Calculated properties

Within HSE06 ΔSCF, an O atom (bonded to 2 Si at 1.68 to 1.75 Å and 1 Hf at 2.20 Å; 4.4 Å from the defect's centre; 1.9 Å into the amorphous SiO2 from the SiO2/HfO2 interface nearest the channel's upper face) at an O vacancy (charge +2; 0.6 Å into the amorphous SiO2 from the SiO2/HfO2 interface nearest the channel's upper face) in a stack of HfO2-on-SiO2 dielectric stack on the (110) surface of silicon (remark: atoms' shifts narrowly missed their lab check; one small model of the interface; includes a wider rearrangement of the stack) is found to have an O 1s XPS peak shift on the binding-energy scale, measured from the mean position inside the defect-free amorphous SiO2 covering the top of the channel of 1.82 eV.
Within HSE06 ΔSCF on r2SCAN geometries, an O atom (neighbours Ga at 1.92 Å (which has 4 O), Zn at 1.97 Å (4 O), Zn at 2.05 Å (4 O), Zn at 2.13 Å (3 O); 2.51 Å from the defect) at an O vacancy holding one H (charge -1; as H on metal; the missing O was bonded to 1 Ga and 3 Zn; nearest metals Ga at 1.6 Å, Zn at 1.8 Å, Zn at 2.1 Å, Zn at 2.7 Å and Ga at 3.2 Å) in amorphous Ga-Zn-O with Ga:Zn = 1:5 (remark: not checked against measurements; a learned potential made the glass; metals trap two of the electrons, and in HSE06 such forms are almost never as stable as charge +1; without the cell's charged background, about 0.2 eV higher per unit of positive charge) is found to have an O 1s chemical shift in binding energy, referenced to the average of all O sites in the defect-free film of 0.28 eV.
Within HSE06 ΔSCF on r2SCAN+rVV10 geometries, an O atom (bonded to H and Si, and to Hf of the surface; donating an H bond to O) of intact adsorbed SiMe3(OH) on surface-hydroxylated m-HfO2(-111) (2.3 OH_t and 2.3 OH_br per nm²) (coverage 0.76 per nm²) (remark: not checked against measurements) is found to have a core-level O 1s binding-energy shift (relative to O bonded to H and Si in gaseous SiMe3(OH)) of -0.97 eV.
Within LAK ΔSCF on r2SCAN geometries, an O atom (neighbours Ga at 1.79 Å (which has 4 O), Ga at 1.87 Å (4 O), Ga at 2.08 Å (5 O)) in amorphous In-Ga oxide (In:Ga = 1:2) (defect-free, quenched sample 4) (remark: not checked against measurements; a learned potential made the glass) is found to have an O 1s chemical shift in binding energy, referenced to the average of all O sites in the defect-free film of -0.37 eV.
Within r2SCAN ΔSCF on HSE06 geometries, an O atom (bonded to 2 Si at 1.58 to 1.69 Å with an angle of 145°; 2.3 Å from the defect's centre; 0.9 Å into the amorphous SiO2 from the interface at the C face (000-1) of 4H-SiC) at interstitial H (charge -1; 0.2 Å into the amorphous SiO2 from the interface at the C face (000-1) of 4H-SiC) in a stack of nitrided SiO2 layer on the basal faces of 4H-SiC (remark: atoms' shifts narrowly missed their lab check; one small model of the interface; atoms move off their sites) is found to have an O 1s core-level shift relative to the same atom in the defect-free structure of -1.51 eV.
Within r2SCAN ΔSCF on HSE06 geometries, an O atom (bonded to 1 O at 1.45 Å and 3 Hf at 2.19 to 2.27 Å; bonded to the added O; 3.0 Å into the amorphous HfO2 from the interface) at interstitial O (charge 0; 3.4 Å into the amorphous HfO2 from the interface) in a stack of a-HfO2 on a-SiO2 (remark: atoms' shifts narrowly missed their lab check; one small model of the interface) is found to have an O 1s core-level shift relative to the same atom in the defect-free structure of 3.18 eV.
An O atom (bonded to 1 Al at 1.74 Å and 2 In at 2.08 to 2.20 Å; 3.1 Å from the defect's centre; 0.1 Å into the bixbyite In2O3 from the interface) at an O vacancy with added F (charge +1; 1.4 Å into the amorphous Al2O3 from the interface) in a stack of amorphous Al2O3 layer on a bixbyite-structured In2O3(001) substrate was studied in PBEsol ΔSCF on HSE06 geometries (remark: atoms' shifts narrowly missed their lab check; one small model of the interface), where its O 1s core-level shift relative to the same atom in the defect-free structure equals 0.67 eV, its initial-state O 1s binding energy shift relative to the same atom in the defect-free structure equals 0.63 eV and its final-state (screening) contribution to the O 1s binding energy shift relative to the same atom in the defect-free structure equals 0.04 eV.
Within HSE06 ΔSCF, an O atom (bonded to 3 Al at 1.78 to 1.80 Å; 2.3 Å from the defect's centre; 2.8 Å into the amorphous Al2O3 from the interface) at an O vacancy (charge +1; spin moment 1 μB; 2.6 Å into the amorphous Al2O3 from the interface) in a stack of amorphous Al2O3 on amorphous SiO2 (remark: atoms' shifts narrowly missed their lab check; one small model of the interface; the mean of any spin-split line; not converged with the cell's size) is found to have an O 1s core-level shift relative to the same atom in the defect-free structure of 0.74 eV.
An O atom (neighbours Zn at 1.92 Å (which has 4 O), Zn at 1.92 Å (4 O), Zn at 2.01 Å (4 O), Zn at 2.20 Å (4 O)) in amorphous In-Zn-O with In:Zn = 1:2 (defect-free, quenched sample 3) was studied in r2SCAN ΔSCF (remark: not checked against measurements; a learned potential made the glass), where its O 1s chemical shift in binding energy, referenced to the average of all O sites in the defect-free film equals 0.27 eV.
Within HSE06 ΔSCF on r2SCAN geometries, an O atom (neighbours Zn at 1.91 Å (which has 4 O), Zn at 1.95 Å (3 O), Zn at 2.04 Å (4 O), Zn at 2.07 Å (4 O); 2.75 Å from the defect) at an O vacancy with one H 2.2 Å away (charge -1; as H on metal; the missing O was bonded to 2 Ga and 2 Zn; the metals nearest to the vacant site are Ga at 1.4 Å, Ga at 1.6 Å, Zn at 2.1 Å, Zn at 2.6 Å and Zn at 2.7 Å) in amorphous Ga-Zn-O with Ga:Zn = 1:1 (remark: not checked against measurements; a learned potential made the glass; metals trap two of the electrons; without the cell's charged background, about 0.2 eV higher per unit of positive charge) is found to have an O 1s chemical shift in binding energy, referenced to the average of all O sites in the defect-free film of -0.77 eV.
An O atom (in O3; bonded to O, and to C of the surface) of reacted O3 (turned into CH3O3 (with CH3 from the slab, on Si)) on amorphous SiO2 with 2.1 OSiMe3 and 2.1 OH per nm² (coverage 0.69 per nm²) was studied in HSE06 ΔSCF on r2SCAN+rVV10 geometries (remark: not checked against measurements; one small patch, and a learned potential made the glass; the surface is metastable, as it has a lower form; other products may be lower), where its ΔBE(O 1s) vs. O bonded to O in O3(g) equals -2.89 eV.
Within HSE06 ΔSCF on r2SCAN geometries, an O atom (neighbours Ga at 1.97 Å (which has 5 O), In at 2.15 Å (6 O), Zn at 2.16 Å (4 O), Ga at 2.27 Å (5 O); 2.45 Å from the defect) at an O vacancy with one H 3.5 Å away (charge -1; as H on metal; the missing O was bonded to 1 Ga and 3 Zn; the metals nearest to the vacant site are Zn at 1.5 Å, Ga at 1.7 Å, Zn at 2.0 Å, In at 3.3 Å and Ga at 3.5 Å) in amorphous In-Ga-Zn-O (In:Ga:Zn = 3:2:1) (remark: not checked against measurements; a learned potential made the glass; metals trap two of the electrons, and in HSE06 such forms are almost never as stable as charge +1; without the cell's charged background, about 0.2 eV higher per unit of positive charge) is found to have an O 1s chemical shift in binding energy, referenced to the average of all O sites in the defect-free film of -0.02 eV.